FePtNi2 in Pmma, No. 51 by PET-OMat-S (machine-learned potential) => shear modulus (Hill average) 92.86 GPa, Young's modulus (Hill average) 236.2 GPa, Poisson's ratio (Hill average) 0.272, longitudinal speed of sound in a polycrystal 4.907 km/s, transverse speed of sound in a polycrystal 2.747 km/s, elastic Debye temperature 393.0 K
ordered Cd0.5Zn0.5S in P-4m2, No. 115 by Stillinger-Weber (force field) => shear modulus (Hill average) 33.39 GPa, Young's modulus (Hill average) 87.01 GPa, elastic constant C11 136.6 GPa, elastic constant C12 39.45 GPa, elastic constant C13 51.28 GPa, elastic constant C33 106.8 GPa
Li2NiHfS4 in P2/m by PBE => shear modulus (Hill average) 27.68 GPa, Young's modulus (Hill average) 70.10 GPa
Fe2IrPtNi4 in Pmm2, No. 25 by PET-OMat-S (machine-learned potential) => shear modulus (Hill average) 96.58 GPa, Young's modulus (Hill average) 228.6 GPa, Poisson's ratio (Hill average) 0.184, longitudinal speed of sound in a polycrystal 4.474 km/s, transverse speed of sound in a polycrystal 2.785 km/s, elastic Debye temperature 396.6 K